When a surface O atom (bonded to H and Si; donating an H bond to O; 1.9 Å below the adsorbate-free surface's top heavy atom) beside reacted iPrOH (split into C3H7O (on Si) and H (on O)) on dried amorphous SiO2, with strained, exposed Si and 1.4 free OH per nm² (coverage 0.69 per nm²) is calculated with r²SCAN on r²SCAN+rVV10 geometries (remark: one small patch, and a learned potential made the glass; the surface is metastable, as it has a lower form; other products may be lower), the Bader charge of O (ground state) is -1.50 e and the Bader charge of O (with the core hole, counting its charge) is -0.86 e.
When the O_i–O_i pair in sapphire (Al2O3) (net charge -2 e) is calculated with r2SCAN, the Bader charge of O (one atom 2.8 Å from the defect's centre) is -1.66 e, the Bader charge of O (one atom 2.9 Å from the defect's centre) is -0.86 e, the Bader charge of Al (one atom 3.1 Å from the defect's centre) is 2.51 e, the Bader charge of O (one atom 3.1 Å from the defect's centre) is -1.67 e, the Bader charge of Al (one atom 3.2 Å from the defect's centre) is 2.51 e and the Bader charge of O (one atom 3.2 Å from the defect's centre) is -1.65 e.
When the N_O–H_i pair in B4 OZn (charge 0, atom: O with 4 Zn at 1.97 to 1.99 Å, 2.8 Å from the defect) is calculated with r2SCAN, the Bader charge of O (ground state) is -1.27 e and the change in the Bader charge of O (from the perfect crystal) is 0.00 e.
We ran r2SCAN on the F_O–H_i pair in m-HfO2 (-2 charge state, on the oxygen site with 4 hafnium neighbors between 2.14 and 2.25 Å) and found that its Bader charge of O (one atom 2.8 Å from the defect's centre, the lower in value of 2 sorts there) is -1.35 e, its Bader charge of O (one atom 2.8 Å from the defect's centre, the higher in value of 2 sorts there) is -1.28 e, its Bader charge of O (one atom 2.9 Å from the defect's centre) is -1.30 e, its Bader charge of O (one atom 3.2 Å from the defect's centre) is -1.29 e, its Bader charge of O (mean over 2 atoms 3.3 Å from the defect's centre, the lower in value of 2 sorts there) is -1.36 e and its Bader charge of O (one atom 3.3 Å from the defect's centre, the higher in value of 2 sorts there) is -1.29 e.
We ran r²SCAN on r²SCAN+rVV10 geometries on an O atom (in Cl2HHfO; bonded to H and Hf, and to Zr of the surface) of the adsorbed product of the step O-HfCl3* + H2O → O-HfCl2(OH)* + HCl (earlier: HfCl4 binds at O-H and loses Cl as HCl) on hydroxylated monoclinic ZrO2(-111), with 4.5 bridging OH per nm² (coverage 0.75 per nm²) (remark: the product may have lower forms) and found that its Bader charge of O (ground state) is -1.31 e, its Bader charge of O (with the core hole, counting its charge) is -0.84 e and its adsorbate's gain of Bader electrons with the core hole (which overstates the charge transfer) is 0.28.
When a single O atom inserted into amorphous WN (in one cell, at the highest saddle of the easiest endless path, with nearby atoms W 2.02, W 2.10, W 2.16, W 2.28 Å away) is calculated with r2SCAN (remark: a learned potential made the glass), the Bader charge of O is -1.14 e, the rough partial volume of O is 6.3 Å³ and the largest displacement of a host atom (one of N) is 0.75 Å.
When an O atom (in C2H7InNO; bonded to H and In; accepting an H bond from O, donating an H bond to O) of the adsorbed product of the step O-In(NMe2)2* + H2O → O-In(NMe2)(OH)* + HNMe2 (earlier: In(NMe2)3 monomer binds at O-H and loses NMe2 as HNMe2) on amorphous InGaZnO4 with 6.9 OH groups/nm² (surface concentration Γ = 0.86 nm⁻²) is calculated with r²SCAN on r²SCAN+rVV10 geometries (remark: one small patch, and a learned potential made the glass; the surface is metastable, as it has a lower form; the product may have lower forms), the Bader charge of O (ground state) is -1.26 e, the Bader charge of O (with the core hole, counting its charge) is -0.78 e and the adsorbate's gain of Bader electrons with the core hole (which overstates the charge transfer) is 0.28.
We ran r²SCAN on r²SCAN+rVV10 geometries on an O atom (bonded to 3 Mo of the surface) of the adsorbed product of the step OH* → O* + H* (earlier: OH is adsorbed alone) on adsorbate-free Mo (110) facet (surface concentration Γ = 0.89 nm⁻²) (remark: the product may have lower forms) and found that its Bader charge of O (ground state) is -1.11 e, its Bader charge of O (with the core hole, counting its charge) is -0.77 e and its adsorbate's gain of Bader electrons with the core hole (which overstates the charge transfer) is 0.65.